gas-phase reaction Al(Me-amd)I2 → Al(Me-amd)I + I, Me-amd: N,N'-dimethylacetamidinate by a collision-limit estimate on PBE0-D3(BJ) with Lindemann falloff (remark: not checked against measurements) → log10 of the upper-bound rate coefficient in s⁻¹ (300 °C, 100 Pa N2 buffer gas) -15.1
added Cu atom in a-LaAlO3, in charge state +1, mean value across supercells by r2SCAN meta-GGA (remark: not checked against measurements; a learned potential made the glass) → effective migration barrier over 10 Å, measured from the lowest site 1.71 eV